Calculated properties

diamond cubic Si (Fd-3m), interstitial Rh, charge 0, spin 1/2, about C2v symmetry, nucleus: Si with 4 Si at 2.35 to 2.36 Å, 4.44 Å from the atom with the most spin, mean of 4 alike
functional: r²SCAN on HSE06 geometries
remark: sensitive to the k-mesh
net spin on the atom (in its Voronoi cell): 0.014 electrons